DFT results

compound & case & theory & remark & mean net Bader charge of Dy [e] & mean net Bader charge of Hf [e] & mean net Bader charge of O [e] \\
\hline
antipolar orthorhombic (Pbca) HfO2 doped with 18.8 cat.% Dy, charge-compensated by oxygen vacancies on 4.69% of the O sites & zero pressure, one Hf26Dy6O61 SQS & r²SCAN+rVV10 & a more distorted form of the stress-free antipolar phase is lower & 2.20 & 2.72 & -1.37 \\